Computed values

We ran TM on CoAu₂SnIn [P3m1, no. 156] (spins ferromagnetic) and found that its net magnetic moment μ is 0.25 μ_B/atom.

When VMo₂PtTe₈ [P2/m, no. 10] is calculated with LDA (VWN), the net magnetic moment μ is 0.12 μ_B/atom.

We ran HSEsol on TiV3O8 [Pm] and found that its net magnetic moment μ is 0.25 μ_B/atom.

We ran GGA-PBEsol on Na₂MnSnO₄ [P2/m, no. 10] (spins alternating (010) planes) and found that its net magnetic moment μ is 0.00 μ_B/atom.